DFT results

compound; space group; system; theory; remark; isotropic ³³S hyperfine constant [MHz]; uniaxial hyperfine constant (A∥ − a)/2 of sulfur-33 [MHz]
Si; -; platinum–sulfur complex (Pt(Si)–S(Si)), charge -1, spin 1/2, about Cs symmetry, nucleus: S with 2 Si at 2.20 Å and 1 Pt at 2.40 Å, part of the defect, 2.4 Å from the atom with the most spin; r²SCAN on HSE06 geometries; "this charge is never the stable one; the isotropic part lacks core polarization"; -8.31; -1.13
alpha-quartz SiO2; -; arsenic–sulfur complex (As(Si)–S(O)), charge 0, spin 1/2, about C1 symmetry, nucleus: S with 1 Si at 2.07 Å and 1 As at 2.34 Å, part of the defect and with the most spin; HSE06 hybrid DFT; the isotropic part lacks core polarization; 17.3; 49.2
monoclinic HfO2; P21/c; S on O's site next to a vacancy of O, charge +1, spin 1/2, on the O site with 3 Hf at a mean 2.08 Å and the O site with 3 Hf at a mean 2.08 Å, about C1 symmetry, nucleus: S with 4 Hf at 2.37 to 2.94 Å, part of the defect, 3.82 Å from the atom with the most spin; DD-PBE0 on HSE06 geometries; the isotropic part lacks core polarization; 34.5; 3.03
C; Fd-3m; S on C's site next to a vacancy of C, charge -1, spin 1/2, about D3d symmetry, nucleus: S with 6 C at 1.97 Å, part of the defect and with the most spin; PBEsol on HSE06 geometries; the isotropic part lacks core polarization; 1013; -1.35
4H-SiC; -; nitrogen–sulfur complex (N(C)–S(C)), 4H polytype, charge 0, spin 1/2, on the hexagonal site of C and the quasi-cubic site of C, about Cs symmetry, nucleus: S with 4 Si at 2.15 to 2.46 Å, part of the defect, 2.33 Å from the atom with the most spin; r²SCAN on HSE06 geometries; "probably depends on the cell's size; the isotropic part lacks core polarization"; 33.1; 1.63